Computed values

CaCl2 (P-3m1)
functional: vdW-DF3-opt2
crystal density: 2.26 g/cm3
energy relative to competing phases: 28 meV/atom
measured: CaCl2 (hydrophilite, Pnnm): density 2.15 g/cm³